Computed values

PBEsol+DMFT run on CrTa3Se8 (P-6m2, No. 187), neutral interstitial helium atom (He_i), 36-atom cell (remark: not the ground state) finished: largest long-lived d-shell local moment in the paramagnetic state = 2.351 μB, maximum instantaneous local moment of a d shell = 2.891 μB
PET-OMAD-S (machine-learned potential) run on ordered LaZnSi0.25Ge0.75 (Imm2, No. 44) finished: B_0 = 73 GPa
HSE06 run on (10-10) InAgSr surface (P-62m, No. 189), 13.5 Å film (remark: doubtful: it includes the strain energy of another functional's geometry) finished: specific surface energy = 0.66 J/m^2
r2SCAN+D3(BJ) run on ordered Hf0.5Zr0.5Se2I2 (P1, No. 1) finished: electron effective mass m* = 1.65 mₑ
PBEsol run on (010) AlAuS2 surface (P2/c, No. 13), 7.1 Å film finished: specific surface energy = 0.29 J/m^2
HSE06 run on Ga4MnTi (P4/mmm, No. 123) finished: density of states within about 0.4 eV of the Fermi energy = 0.221 states/eV per atom
PBEsol+DMFT run on NiPd3Sb8 (R-3, No. 148), neutral antimony-on-palladium antisite defect (SbPd), 24-atom cell finished: largest long-lived d-shell local moment in the paramagnetic state = 0.046 μB, maximum instantaneous local moment of a d shell = 0.981 μB
PET-MAD-S 1.6 (machine-learned potential) run on Zr3Pt3ZnGa2 (Amm2) finished: mean atomic volume = 17.5 Å³ per atom
HSE06 run on Sc3P (Pnma, No. 62), neutral scandium-site vacancy (VSc) (14-fold site), 32-atom cell, Sc-rich (remark: doubtful: it includes the strain energy of another functional's geometry) finished: energy of formation = 2.90 eV
r2SCAN+SOC run on CuGe2As3 (Imm2, No. 44) finished: density of states within about 0.2 eV of the Fermi energy = 0.090 states/eV per atom
rVV10 run on SiBiTe3 (R-3, No. 148) finished: B_0 = 26 GPa
DD-RSH-CAM run on ordered Sn0.75Si0.25O2 (Immm, No. 71), neutral oxygen self-interstitial (O_i), 36-atom cell finished: calculated width of the largest electronic gap close to E_F = 5.072 eV, calculated HOMO-LUMO gap = 5.072 eV
r2SCAN+rVV10 run on Al5InAs5Sb (Cm, No. 8), neutral interstitial hydrogen atom (H_i), 36-atom cell, from the pure elements finished: energy of formation = 1.38 eV
PBEsol run on CuNi2Ru (Cm, No. 8), platinum substitutional on copper (PtCu), 1 in 9 (remark: doubtful) finished: cell spin magnetic moment = 6.098 μB
r2SCAN+rVV10+SOC run on BaAg2Bi2 (P-1), Zn substituting for Ag (6-fold site), 1 in 12 (remark: doubtful: it includes the strain energy of another functional's geometry) finished: energy of substitution = -0.04 eV
HSE06 run on calcium selenate (Cmce, No. 64), tellurium substitutional on selenium (TeSe), 1 in 4 finished: calculated width of the largest electronic gap close to E_F = 5.083 eV, calculated HOMO-LUMO gap = 5.083 eV